{"formula": "calcium hafnium lead oxide (CaHfPb2O6)", "sg": "F-43m", "xc": "DFT-PBEsol", "formation energy [eV/atom]": -2.0}
{"formula": "intermetallic BaAgGa3", "sg": "I4mm", "xc": "SCAN+rVV10", "formation energy [eV/atom]": -0.4}